Computed values

GGA-PBEsol predicts that anti-site disordering in RhSi (Pnma, no. 62) (chemical long-range order 0.90 on a scale from 0 for random to 1 for ordered) (remark: a cell changed shape, which a film might not allow) has a typical Rh–Rh nearest-neighbor distance of 2.81 Å, a typical interatomic distance from rhodium to the closest silicon atom of 2.38 Å and a typical Si–Si nearest-neighbor distance of 2.64 Å.